First-principles data

We ran WC on cubic CaMgRb2F6 [Fm-3m, cubic] (remark: doubtful: it includes the strain energy of another functional's geometry) and found that its mixing energy relative to MgRbF3 and CaRbF3 in the Pm-3m structure is -9.450 meV/atom.